Computed values

With LDA, we obtain for the (100) surface of MnGe4Se5 (I4) (8.7 Å film) (remark: doubtful: it includes the strain energy of another functional's geometry) a surface energy per unit area of 0.47 J m-2.
With PBEsol, we obtain for the (100) surface of BeCu₂Br₄ (I4̄2m) (14.0 Å film) a surface energy per unit area of 0.14 J m-2.
Calculations on the (100) surface of gallium(III) antimonide (GaSb) (I4̄m2) (13.6 Å film) with vdW-DF3-opt2 (remark: doubtful: it includes the strain energy of another functional's geometry) yield a surface energy per unit area of 0.56 J m-2.
With HSE06, we obtain for the (112̄0) surface of BaSr₂Mg₂In₂ (R3̄m) (10.4 Å film) (remark: doubtful: it includes the strain energy of another functional's geometry) a surface energy per unit area of 0.63 J m-2.
With HSE06, we obtain for the (112̄0) surface of SrLaAsS (R3m) (4.3 Å film) a surface energy per unit area of 0.78 J m-2.
With rMS-RPBEl, we obtain for the (11-20) surface of Y3C (R-3m) (7.1 Å film) (remark: doubtful: it includes the strain energy of another functional's geometry) a surface energy per unit area of 1.07 J m-2.
Calculations on the (112̄0) surface of SrCu (R3̄m) (6.4 Å film) with r2SCAN yield a surface energy per unit area of 0.67 J m-2.
With HSE06, we obtain for the (010) surface of CaBiO₃ (P2₁/c) (12.0 Å film) a surface energy per unit area of 0.46 J m-2.